Calculations on the point defect Sn_Sb in tetragonal BaLaSb (I4/mmm) (substituted fraction x = 1/10) with MACE-MPA-0 (machine-learned potential) yield a substitution energy E_sub of 0.87 eV.
With EV93, we obtain for the point defect Cu_Zn in orthorhombic BeZnI4 (I222) (substituted fraction x = 1/8) a net spin magnetic moment per cell of 1.069 μB and a largest on-site spin moment of 0.357 μB.
Calculations on the (10-11) hexagonal BaFe2H6 surface (P6/mmm) (thickness t = 6.2 Å) with PBEsol+DMFT yield a max. long-lived d moment (PM state) of 2.591 μB and a largest instantaneous d-electron local moment of 2.767 μB.
With HSE, we obtain for the neutral point defect As_Al (site 8 of 8) in monoclinic ordered AlP0.125As0.625Sb0.25 (Cm) (48-atom supercell) a calculated max. energy gap near EF of 0.650 eV and a calculated energy of the lowest unoccupied state relative to the highest occupied state of 0.650 eV.
With optPBE-vdW, we obtain for Ir substituting for Nb in wolframite-type ScNbO4 (P2/c) (1 in 4) a net spin magnetic moment per cell of 2 μB and a largest on-site spin moment of 1.072 μB.
Calculations on the neutral point defect V_Cu in cubic ordered CuI0.75Cl0.25 (P-43m) (32-atom simulation cell, with respect to the elemental phases) with PET-OMAD-S (machine-learned potential) yield an E_form of -0.62 eV.
With GGA-PBEsol, we obtain for the (100) surface of Al2S3 (C2/m) (7.4 Å film) a calculated minimum direct band gap of 1.625 eV. When bulk Al2S3 (α, P61) is measured, the band gap is 4.1 eV (300 K).
Calculations on the point defect Ag_Li (site 2 of 2) in hexagonal LiO (substituted fraction x = 1/16) with HSE yield a substitution energy E_sub of 6.02 eV.
With HSE, we obtain for the (1 1 0) tetragonal Hf5Te4 surface (I4/m) (thickness t = 7.5 Å) a DOS within ~0.2 eV of EF of 0.189 states/eV per atom.
With HSE, we obtain for the point defect P_O (2-fold site) in orthorhombic V2O5 (Pmmn) (P doping level: 10%) a net spin magnetic moment per cell of 1 μB and a largest on-site spin moment of 0.472 μB.
With HLE17, we obtain for the (110) surface of Rb3CrH6 (Fm-3m) (12.3 Å film) a largest on-site spin moment of 3.261 μB.
Calculations on the (1 0 0) tetragonal WTi3C4 surface (I4/mmm) (thickness t = 10.7 Å) with r²SCAN yield a specific surface energy of 1.61 J/m^2.